Task: estimate the BEEF-vdW result for tetragonal TiPt12Sn3 (P4/mmm).
Answer: near-Fermi-level density of states (DOS, window half-width ≈ 0.4 eV) 0.371 states/eV per atom

Task: estimate the r²SCAN result for a neutral helium interstitial (He_i) in orthorhombic Ca5Ga2Al (Fmmm) (32-atom simulation cell).
Answer: near-Fermi-level density of states (DOS, window half-width ≈ 0.4 eV) 0.697 states/eV per atom